Simulation summary

When the reaction C3H7ClSi* → C3H7* + ClSi* at a full inhibitor layer of trichloro(propyl)silane (bound by Si(nPr)Cl3 → SiC3H7Cl* + 2 Cl*; 1.3 per nm²) on pristine Ru(0001) (A = 1.57 nm² per cell) is calculated with transition-state theory on r²SCAN+rVV10 (remark: this method missed its lab check on layers' densities and losses; a higher saddle may lie on the way; an unconfirmed saddle; the product can fall back, so it assumes a further step that takes 1 s; the products may lie far above their lowest places; with estimated vibrations), the log10 of the net rate per site in s⁻¹, ignoring competing reactions (150 °C) is -3.2, the log10 of the net rate per site in s⁻¹, ignoring competing reactions (250 °C) is -2.6, the log10 of the net rate per site in s⁻¹, ignoring competing reactions (350 °C) is -2.2 and the log10 of the net rate per site in s⁻¹, ignoring competing reactions (450 °C) is -1.9.